Computed values

With DFT-r2SCAN, we obtain for the (426̄3) boundary between twin-related grains of WC-type MoP a shortest Mo-Mo distance of 2.76 Å, a shortest Mo-P distance of 2.34 Å and a shortest P-P distance of 2.22 Å.
Calculations on the Σ33 (225)[1-10] symmetric tilt grain boundary in bcc Mo with DFT-r2SCAN yield a shortest Mo-Mo distance of 2.46 Å.